silicon dioxide (SiO2) (space group P3_121)
functional: diffusion Monte Carlo on cohesion (with LDA's fixed nodes, against r2SCAN+rVV10)
DMC correction to the cohesive energy: -0.07 eV/atom

Cr2SnSe5 (space group Fddd)
functional: r2SCAN+rVV10
E_form: -0.67 eV/atom